Calculated properties

[DD-RSH-CAM] PtZnSr3O6 in R-3c, Pt_Zn: transition level ε(2+/0) measured from the VBM = 1.29 eV, transition level ε(2+/0) measured down from the CBM = 4.38 eV, transition level ε(0/-) measured from the VBM = 4.10 eV, transition level ε(0/-) measured down from the CBM = 1.57 eV, transition level ε(-/2-) measured from the VBM = 4.89 eV, transition level ε(-/2-) measured down from the CBM = 0.78 eV
[HSE06 hybrid DFT] ZnSr2P2 in Ibam, Cr_Zn: transition level ε(2+/+) measured from the VBM = 0.11 eV, transition level ε(2+/+) measured down from the CBM = 1.29 eV, transition level ε(+/0) measured from the VBM = 0.42 eV, transition level ε(+/0) measured down from the CBM = 0.98 eV, transition level ε(0/-) measured from the VBM = 0.97 eV, transition level ε(0/-) measured down from the CBM = 0.42 eV
[r2SCAN with HSE06 band edges] CoBO3 in R-3c, Cl_O: transition level ε(+/0) measured from the VBM = 2.21 eV, transition level ε(+/0) measured down from the CBM = 1.05 eV
[r2SCAN with HSE06 band edges] hexagonal diamond silicon, Cu_i: transition level ε(+/0) measured from the VBM = 0.83 eV, transition level ε(+/0) measured down from the CBM = 0.14 eV; vs experiment: Si (Fd-3m): defect level below the conduction band 0.15 eV (for Cu, donor, interstitial Cu)
[HSE06 hybrid DFT] zinc aluminum telluride (ZnAl2Te4) in I-4, V_Zn (remark: further charges may be stable): transition level ε(0/-) measured from the VBM = 0.49 eV, transition level ε(0/-) measured down from the CBM = 1.96 eV, transition level ε(-/2-) measured from the VBM = 0.84 eV, transition level ε(-/2-) measured down from the CBM = 1.60 eV
[HSE06 hybrid DFT] Sc2S3 in C2/m, Mg on Sc's site, site 2d at 0 0.5 0.5 (remark: further charges may be stable): transition level ε(+/-) measured from the VBM = 0.11 eV, transition level ε(+/-) measured down from the CBM = 1.81 eV
[HSE06 hybrid DFT] ZnSn2O5 in Cmcm, interstitial H: transition level ε(+/0) measured from the VBM = 2.72 eV, transition level ε(+/0) measured down from the CBM = 0.02 eV
[HSE06 hybrid DFT] monoclinic hafnium dioxide, Ba_Hf–Nb_Hf center (remark: the host may rearrange around Ba_Hf–Nb_Hf(+1)): transition level ε(+/-) measured from the VBM = 1.39 eV, transition level ε(+/-) measured down from the CBM = 4.30 eV